{"compound": "Y2Ru2O7", "space_group": "Fd-3m, no. 227", "system": "-0.5% uniaxial strain along [001]", "method": "DFT (PBEsol)", "net magnetization [μB per atom]": 0.07}
{"compound": "Co4NiSi5", "space_group": "P4/m", "method": "SOGGA", "net magnetization [μB per atom]": 0.06}
{"compound": "C8H28F6N2O4V2", "space_group": "P-1", "method": "r²SCAN+D3(BJ)+SOC", "net magnetization [μB per atom]": 0.04}
{"compound": "MnAl2Ga", "space_group": "P63/mmc", "system": "spins up-down-up-down", "method": "r2SCAN meta-GGA", "net magnetization [μB per atom]": 0.00}
{"compound": "α-Sr2VO4", "system": "-1.5% biaxial strain in the (100) plane, other dimensions held", "method": "r2SCAN meta-GGA", "net magnetization [μB per atom]": 0.14}
{"compound": "Sr2HfMoO6", "space_group": "Fm-3m, no. 225", "system": "on the lattice of Ba2HfMoO6", "method": "r2SCAN meta-GGA", "remark": "doubtful: the cells may be in different spin or electronic states, so their differences needn't come from the stated change", "net magnetization [μB per atom]": 0.20}
{"compound": "MnVSe3", "space_group": "P21/m, no. 11", "method": "DFT-LDA", "net magnetization [μB per atom]": 0.00}
{"compound": "CoPt", "space_group": "P-3m1, no. 164", "method": "DFT-LDA", "net magnetization [μB per atom]": 1.03, "observed": "CoPt (CuAu type, P4/mmm): saturation moment per atom 1 μB (0 K, ordered state)"}